Crystal, Space group, System, Theory, Remark, μn (photodiode) [cm² V⁻¹ s⁻¹], Hole mobility in the photodiode [cm² V⁻¹ s⁻¹]
Cs2Te, Pnma, -, AMSET (on r2SCAN's bands), -, 19.6, 1.8
Pb3WO6, C2/c, -, AMSET (on r2SCAN's bands), -, 7.3, 2.6
PbAl2S4, Cccm, -, AMSET (on r2SCAN's bands), -, 6.1, 5.1
ErPO4, I41/amd, "wavelength: 150, thickness: 2000, diameter: 50, bias: 5, gap: HSE06, bands: semilocal, shift: -2", AMSET (on r2SCAN's bands), with an input set by hand, 9.9, 3.3
Ba2YAg5Se6, C2/m, -, AMSET (on r2SCAN's bands), -, 19.2, 15.9
Bi2Si3O9, P63/m, -, AMSET (on r2SCAN's bands), -, 7.1, 5.4
BaGa2I6, R3, -, AMSET (on r2SCAN's bands), -, 2.2, 1.0
AgBiP2Se6, R-3, -, AMSET (on r2SCAN's bands), -, 9.4, 4.1
ZnGa2TeSe3, P2/m, "wavelength: 980, thickness: 1500, diameter: 30, bias: 3, gap: HSE06, bands: semilocal", AMSET (on r2SCAN's bands), -, 25.1, 58.1
BeGeN2, Pna21, -, AMSET (on HSE06's bands), -, 854.6, 129.6
P2Te2O9, Cc, -, AMSET (on r2SCAN's bands), -, 1.2, 2.8
ZnIn2Te4, P2/m, -, AMSET (on HSE06's bands), -, 48.4, 38.8